According to r2SCAN-D4//ωB97X-D3(BJ), gaseous Co2(CO)8 (name: dicobalt octacarbonyl) (remark: not checked against measurements; the double hybrid and the other functionals disagree) has an adiabatic electron affinity of 2.42 eV.
At the PBE0-D3(BJ)//ωB97X-D3(BJ) level, gaseous Se(tBu)2 (name: bis(tert-butyl)selenium) (remark: not checked against measurements; the ion is at best metastable) shows an adiabatic electron affinity (the anion is in loosely held pieces) of -0.15 eV and an anion vertical detachment energy (the anion is in loosely held pieces) of 1.99 eV.
According to B2GP-PLYP-D3(BJ)//ωB97X-D3(BJ), gaseous Fe(CO)3(NCMe) (name: (acetonitrile)tricarbonyliron) (remark: not checked against measurements; spin-contaminated; the ion may have a lower form; this method's vertical and adiabatic electronic energies are in an impossible order, so at least one is poor) has an adiabatic electron affinity (the anion is rearranged) of 1.45 eV.
According to ωB97M-V//ωB97X-D3(BJ), gaseous TiCl3(OAc) (name: (acetato)trichlorotitanium) (remark: not checked against measurements; unsure, as CCSD(T) disagrees) has an adiabatic electron affinity of 2.90 eV and an anion vertical detachment energy of 3.38 eV.
At the r2SCAN-D4//ωB97X-D3(BJ) level, gaseous TiCl4(PH3) (name: tetrachloro(phosphine)titanium) (remark: not checked against measurements) shows an adiabatic electron affinity (the anion is in loosely held pieces) of 2.42 eV and an anion vertical detachment energy (the anion is in loosely held pieces) of 2.87 eV.
According to ωB97M-V//ωB97X-D3(BJ), gaseous NbCl4(thf) (name: tetrachloro(tetrahydrofuran)niobium) (remark: not checked against measurements) has an adiabatic electron affinity of 2.24 eV.
At the B2GP-PLYP-D3(BJ)//ωB97X-D3(BJ) level, gaseous Ge(Me-amd)2 (name: bis(N,N'-dimethylacetamidinato)germanium) (remark: not checked against measurements; the ion is at best metastable) shows an adiabatic electron affinity (the anion is rearranged) of -0.86 eV and an anion vertical detachment energy (the anion is rearranged) of 0.37 eV.
At the CCSD(T)//ωB97X-D3(BJ) level, gaseous Mg(EtCp)(OH) (name: (ethylcyclopentadienyl)(hydroxo)magnesium) (remark: not checked against measurements; the ion is at best metastable) shows an adiabatic electron affinity of 0.08 eV and an anion vertical detachment energy of 0.70 eV.